crystal	space group	functional	result
tetragonal UNi₂B₂C	I4/mmm	r2SCAN	unscreened free-carrier plasma energy ħω_p 2.62 eV; lowest plasmon energy ħω_pl 18.52 eV; −Re(ε)/Im(ε) at a wavelength of 633 nm 0.09; solar absorptance at zero transmittance 42 %; visible light transmission (VLT) through a 10 nm film 25 %; interband ε2 averaged over 800–2500 nm 43
tetragonal Zn₂GeSe₄	I4̄	r2SCAN	energy separation between the two highest valence bands 0.00 eV